r2SCAN+rVV10 predicts that HfIn2S3 (space group P2_1/m) has a N(EF) of 0.019 per eV per atom.
r²SCAN gives Co3Mo4 (space group P6/mmm) a N(EF) of 0.72 per eV per atom.